DFT results

With DFT-LDA, we obtain for In2Sb2SeTe5 [Cm, No. 8] a density of states within about 0.2 eV of the Fermi level of 0.256 states/eV per atom.